First-principles data

- single F-for-O substitution in an amorphous oxide with cation composition In:Ga:Zn = 1:1:4: HSE (remark: a learned potential made the glass; not checked against measurements; the sites that gave a value needn't be typical) standard deviation over sites of the Fermi level, counted upwards from the conduction band minimum, at which the ion takes two electrons and parts into a neutral O vacancy and a distant ion (charge +1) 0.20 eV